{"compound": "tetragonal Y₉Mg₅Pt₄", "space_group": "P4/mmm, tetragonal", "method": "r²SCAN", "mean Y Bader volume [Å³]": 19.4, "mean Mg Bader volume [Å³]": 26.3, "mean Pt Bader volume [Å³]": 37.7}
{"compound": "monoclinic Sr₂AlGe", "space_group": "P2₁/m, monoclinic", "method": "r²SCAN", "mean Sr Bader volume [Å³]": 22.8, "mean Al Bader volume [Å³]": 34.3, "mean Ge Bader volume [Å³]": 43.9}
{"compound": "Ba2Co2AlF11", "space_group": "P32", "method": "r2SCAN+U", "mean Ba Bader volume [Å³]": 23.6, "mean Co Bader volume [Å³]": 9.6, "mean Al Bader volume [Å³]": 3.0, "mean F Bader volume [Å³]": 13.6}
{"compound": "monoclinic ReH₂Cl₆", "space_group": "C2/c, monoclinic", "method": "r2SCAN+rVV10", "mean Re Bader volume [Å³]": 13.5, "mean H Bader volume [Å³]": 4.0, "mean Cl Bader volume [Å³]": 29.2}
{"compound": "weberite Na₂CuFeF₇", "space_group": "C2/c, monoclinic", "method": "r2SCAN+U", "mean Na Bader volume [Å³]": 8.9, "mean Cu Bader volume [Å³]": 8.7, "mean Fe Bader volume [Å³]": 7.3, "mean F Bader volume [Å³]": 14.9}
{"compound": "rhombohedral GaPO₄", "space_group": "R3̄, rhombohedral", "method": "r²SCAN", "mean Ga Bader volume [Å³]": 8.7, "mean P Bader volume [Å³]": 2.7, "mean O Bader volume [Å³]": 17.7}
{"compound": "La5S6", "space_group": "C2/m", "method": "r2SCAN+rVV10", "mean La Bader volume [Å³]": 22.2, "mean S Bader volume [Å³]": 31.5}
{"compound": "La8NiAg2", "space_group": "C2/m", "method": "r²SCAN", "mean La Bader volume [Å³]": 29.8, "mean Ni Bader volume [Å³]": 28.6, "mean Ag Bader volume [Å³]": 33.7}
{"compound": "RaSnTeO6", "space_group": "P312", "method": "r²SCAN", "mean Ra Bader volume [Å³]": 30.4, "mean Sn Bader volume [Å³]": 10.2, "mean Te Bader volume [Å³]": 8.7, "mean O Bader volume [Å³]": 16.3}
{"compound": "orthorhombic Ca₂CoSi", "space_group": "Fmm2, orthorhombic", "method": "r2SCAN+rVV10", "mean Ca Bader volume [Å³]": 25.1, "mean Co Bader volume [Å³]": 27.6, "mean Si Bader volume [Å³]": 25.2}
{"compound": "Sr2InGa3", "space_group": "Cm", "method": "r²SCAN", "mean Sr Bader volume [Å³]": 20.4, "mean In Bader volume [Å³]": 30.5, "mean Ga Bader volume [Å³]": 26.4}
{"compound": "orthorhombic Sr₂In₃Sn₃", "space_group": "Pmmm, orthorhombic", "method": "r²SCAN", "mean Sr Bader volume [Å³]": 19.1, "mean In Bader volume [Å³]": 29.4, "mean Sn Bader volume [Å³]": 33.3}
{"compound": "triclinic RaHgAs₂O₇", "space_group": "P1̄, triclinic", "method": "r²SCAN", "mean Ra Bader volume [Å³]": 27.8, "mean Hg Bader volume [Å³]": 19.1, "mean As Bader volume [Å³]": 7.9, "mean O Bader volume [Å³]": 15.7}
{"compound": "trigonal CsTl₂Bi₂Cl₉", "space_group": "P3̄m1, trigonal", "method": "r2SCAN+rVV10", "mean Cs Bader volume [Å³]": 39.4, "mean Tl Bader volume [Å³]": 35.3, "mean Bi Bader volume [Å³]": 19.6, "mean Cl Bader volume [Å³]": 32.6}
{"compound": "monoclinic In₆GaSn₂", "space_group": "C2/m, monoclinic", "method": "r²SCAN", "mean In Bader volume [Å³]": 26.0, "mean Ga Bader volume [Å³]": 21.8, "mean Sn Bader volume [Å³]": 28.1}
{"compound": "YRh2IrGa4", "space_group": "R-3m", "method": "r²SCAN", "mean Y Bader volume [Å³]": 16.3, "mean Rh Bader volume [Å³]": 19.4, "mean Ir Bader volume [Å³]": 18.2, "mean Ga Bader volume [Å³]": 14.4}
{"compound": "orthorhombic HfTi₃Se", "space_group": "Pnma, orthorhombic", "method": "r²SCAN", "mean Hf Bader volume [Å³]": 20.7, "mean Ti Bader volume [Å³]": 15.2, "mean Se Bader volume [Å³]": 21.8}
{"compound": "triclinic MgNb₄VO₁₂", "space_group": "P1, triclinic", "method": "r2SCAN+U", "mean Mg Bader volume [Å³]": 4.7, "mean Nb Bader volume [Å³]": 9.3, "mean V Bader volume [Å³]": 9.5, "mean O Bader volume [Å³]": 14.1}
{"compound": "triclinic C₁₄H₄S₁₂", "space_group": "P1̄, triclinic", "method": "r2SCAN+rVV10", "mean C Bader volume [Å³]": 10.0, "mean H Bader volume [Å³]": 5.6, "mean S Bader volume [Å³]": 24.0}
{"compound": "tetragonal DyZrSb", "space_group": "I4/mmm, tetragonal", "method": "r2SCAN+rVV10", "mean Dy Bader volume [Å³]": 19.3, "mean Zr Bader volume [Å³]": 20.1, "mean Sb Bader volume [Å³]": 35.3}
{"compound": "tetragonal Ba₄CaZr₅O₁₅", "space_group": "P4/m, tetragonal", "method": "r²SCAN", "mean Ba Bader volume [Å³]": 22.6, "mean Ca Bader volume [Å³]": 14.1, "mean Zr Bader volume [Å³]": 9.8, "mean O Bader volume [Å³]": 14.2}
{"compound": "trigonal Hf₄GeAs₃", "space_group": "P3̄m1, trigonal", "method": "r²SCAN", "mean Hf Bader volume [Å³]": 14.3, "mean Ge Bader volume [Å³]": 24.9, "mean As Bader volume [Å³]": 25.6}
{"compound": "orthorhombic ZrFe₂Al₅", "space_group": "Cmme, orthorhombic", "method": "r²SCAN", "mean Zr Bader volume [Å³]": 16.4, "mean Fe Bader volume [Å³]": 18.8, "mean Al Bader volume [Å³]": 13.1}
{"compound": "tetragonal HfZrPd", "space_group": "I4mm, tetragonal", "method": "r²SCAN", "mean Hf Bader volume [Å³]": 17.8, "mean Zr Bader volume [Å³]": 17.1, "mean Pd Bader volume [Å³]": 22.9}
{"compound": "monoclinic C₉H₁₂N₄O₂S", "space_group": "C2/m, monoclinic", "method": "r2SCAN+rVV10", "mean C Bader volume [Å³]": 8.1, "mean H Bader volume [Å³]": 6.0, "mean O Bader volume [Å³]": 16.2, "mean N Bader volume [Å³]": 14.1, "mean S Bader volume [Å³]": 32.1}
{"compound": "orthorhombic ScCoSn₃", "space_group": "Cmmm, orthorhombic", "method": "r²SCAN", "mean Sc Bader volume [Å³]": 14.0, "mean Co Bader volume [Å³]": 16.7, "mean Sn Bader volume [Å³]": 26.6}
{"compound": "trigonal BaN₂Br₂", "space_group": "P3̄m1, trigonal", "method": "r2SCAN+rVV10", "mean Ba Bader volume [Å³]": 27.3, "mean N Bader volume [Å³]": 16.7, "mean Br Bader volume [Å³]": 42.6}
{"compound": "orthorhombic Cs₂Zn₃SnAs₄", "space_group": "C222, orthorhombic", "method": "r2SCAN+rVV10", "mean Cs Bader volume [Å³]": 35.8, "mean Zn Bader volume [Å³]": 15.2, "mean Sn Bader volume [Å³]": 21.4, "mean As Bader volume [Å³]": 32.0}
{"compound": "ScRhPtCu", "space_group": "F-43m", "method": "r²SCAN", "mean Sc Bader volume [Å³]": 9.2, "mean Rh Bader volume [Å³]": 17.9, "mean Pt Bader volume [Å³]": 20.7, "mean Cu Bader volume [Å³]": 11.7}
{"compound": "monoclinic CsHfHTe₂", "space_group": "P2₁/m, monoclinic", "method": "r2SCAN+rVV10", "mean Cs Bader volume [Å³]": 37.5, "mean Hf Bader volume [Å³]": 14.8, "mean H Bader volume [Å³]": 11.2, "mean Te Bader volume [Å³]": 46.9}
{"compound": "K2VP2S7", "space_group": "C2/m", "method": "r2SCAN+rVV10", "mean K Bader volume [Å³]": 21.6, "mean V Bader volume [Å³]": 10.0, "mean P Bader volume [Å³]": 10.5, "mean S Bader volume [Å³]": 30.7}
{"compound": "monoclinic La₅Sb₂", "space_group": "C2/c, monoclinic", "method": "r2SCAN+rVV10", "mean La Bader volume [Å³]": 32.3, "mean Sb Bader volume [Å³]": 39.9}